Q: What does DFT-r2SCAN give for Ca2YP in Pmmn?
A: The density is 2.47 g/cm³, the energy above competing phases is 41 meV/atom, the cohesive energy is 3.81 eV/atom and the states at Fermi level is 0.64 per eV per atom.

Task: estimate the r²SCAN+U result for a (10-1)-oriented surface of La2CuNiO5 in P2/c.
Answer: surface energy 0.91 J/m²